DFT results

B2GP-PLYP-D3(BJ)//ωB97X-D3(BJ) predicts that gaseous WH2Cl (name: chlorodihydridotungsten) (remark: not checked against measurements) has a vertical ionization energy of 8.53 eV, an adiabatic ionization energy of 8.36 eV, a vertical electron affinity of 1.02 eV, an adiabatic electron affinity of 1.47 eV and an anion vertical detachment energy of 2.04 eV.
B2GP-PLYP-D3(BJ)//ωB97X-D3(BJ) predicts that gaseous SiH3(CH2Ph) (name: (benzyl)silane) (remark: not checked against measurements) has a vertical ionization energy of 8.69 eV and an adiabatic ionization energy of 8.38 eV.
PBE0-D3(BJ)//ωB97X-D3(BJ) gives gaseous CuF (name: copper monofluoride) (remark: the double hybrid and the other functionals disagree) a vertical ionization energy of 10.37 eV.
B2GP-PLYP-D3(BJ)//ωB97X-D3(BJ) predicts that gaseous Ru(allyl)2 (name: bis(allyl)ruthenium) (remark: not checked against measurements; a ground state's spin is unsure) has a vertical ionization energy of 7.08 eV, an adiabatic ionization energy of 6.61 eV and an adiabatic electron affinity of 1.17 eV.
ωB97M-V//ωB97X-D3(BJ) predicts that gaseous RhF2 (name: rhodium difluoride) (remark: not checked against measurements) has a vertical ionization energy of 11.05 eV, an adiabatic ionization energy of 10.78 eV, a vertical electron affinity of 2.32 eV, an adiabatic electron affinity of 2.51 eV and an anion vertical detachment energy of 2.71 eV.
B2GP-PLYP-D3(BJ)//ωB97X-D3(BJ) gives gaseous SOF4 (name: thionyl tetrafluoride) (remark: not checked against measurements) a vertical ionization energy of 13.45 eV, an adiabatic ionization energy of 12.26 eV and an anion vertical detachment energy of 4.51 eV.
CCSD(T)//ωB97X-D3(BJ) predicts that gaseous Mn(allyl) (name: (allyl)manganese) (remark: not checked against measurements) has a vertical ionization energy of 7.07 eV, an adiabatic ionization energy of 6.78 eV, a vertical electron affinity of 0.69 eV, an adiabatic electron affinity of 0.73 eV and an anion vertical detachment energy of 1.21 eV.
B2GP-PLYP-D3(BJ)//ωB97X-D3(BJ) gives gaseous HfCl2(OMe)2 (name: dichlorodimethoxohafnium) (remark: not checked against measurements) a vertical ionization energy of 10.67 eV, an adiabatic ionization energy of 10.18 eV, an adiabatic electron affinity of 0.05 eV and an anion vertical detachment energy of 1.84 eV.